| formula | symmetry | case | method | remark | result |
|---|---|---|---|---|---|
| orthorhombic titanium(IV) oxide | Pnma | (001) face, film thickness 9.0 Å | GGA-PBE | - | mean distance to the nearest neighbour 1.858 Å; distance between the film's outermost nuclei 7.720 Å; shortest distance between two atoms 1.804 Å |
| hexagonal IrRu | P$\bar{6}$m2 | neutral $\mathrm{V_{Ru}}$ center, 36-atom simulation cell | DFT-LDA | - | density of states within about 0.4 eV of the Fermi level 0.917 states/eV per atom |
| cubic H$_3$NaZn | Pm$\bar{3}$m | - | GGA-PBE | - | bulk modulus 50 GPa |
| HfZrSe2Te2 | P2/m | neutral Zr vacancy, 24-atom cell, from the pure elements | PBE+D3(BJ) | - | defect formation energy 5.0 eV |
| CsCl-type HgMn | - | neutral $\mathrm{Hg_{Mn}}$ center, 32-atom supercell, Mn-rich conditions | r2SCAN meta-GGA | doubtful: it includes the strain energy of another functional's geometry | defect formation energy 0.9 eV |
| titanium(III) nitride | - | (001) face, film thickness 10.4 Å | LDA (VWN) | doubtful: it includes the strain energy of another functional's geometry | surface energy 1.7 J/m2 |
| orthorhombic B$_4$HfMg | Pmmm | $\mathrm{Li_{Mg}}$ center, substituted fraction x = 1/4 | GGA-PBEsol | - | substitution energy 0.3 eV |
| orthorhombic CoFe$_2$Pt | Immm | (010) face, film thickness 8.5 Å | GGA-PBE | - | work function 5.0 eV |
| monoclinic GeO$_6$Si$_2$ | C2 | - | BLYP+D3 | - | energy of formation -2.3 eV/atom |
| trigonal Al$_3$InN$_4$ | P3m1 | - | HSE06@PBE | - | calculated band gap 2.6 eV |
| orthorhombic Hf$_2$O$_8$SiSn | Immm | - | SevenNet-0+D3(BJ) (machine-learned potential) | - | volume 11 Å³/atom |
| niobium(IV) sulfide | - | freestanding sheet | GGA-PBEsol | doubtful | density of states within about 0.4 eV of the Fermi level 0.670 states/eV per atom |
| trigonal Ga$_3$InS$_2$Se$_2$ | P3m1 | neutral $\mathrm{S_{In}}$ center, 32-atom simulation cell | PBEsol+D3(BJ) | - | calculated widest gap near the Fermi level 0.543 eV; calculated gap between filled and empty levels 0.224 eV |
| rhombohedral CdMg$_4$SeTe$_4$ | R$\bar{3}$m | - | r2SCAN meta-GGA | - | density of states within about 0.4 eV of the Fermi level 0.044 states/eV per atom |
| Nb4CN | P21/m | Hf substituting for Nb (next to 3 C), 12.5% Hf | r2SCAN+rVV10 | - | density of states within about 0.4 eV of the Fermi level 0.386 states/eV per atom |
| monoclinic CHf$_2$N$_4$Zr$_3$ | Cm | - | GGA-PBEsol | - | density of states within about 0.4 eV of the Fermi level 0.289 states/eV per atom |